First-principles data

| formula | case | functional | remark | relative energy (same capacitor with a polar film = 0) [meV per formula unit] | areal interface-plus-field energy relative to the polar capacitor [J/m^2] |
|---|---|---|---|---|---|
| HfO2 (tetragonal, P42/nmc, (100) orientation) between the N-terminated (111) faces of two TiN electrodes shorted together | film of 8 cation layers held to the polar phase's cell, pseudocubic indexing, 4-fold axis in-plane and aligned with the polar phase's long axis, rock-salt (B1) TiN in-plane strained to the film, abrupt, single domain | LDA on r2SCAN+rVV10 geometries | not checked against measurements; an electrode reconstructed; an electrode reconstructed in the reference capacitor | 155 | 0.73 |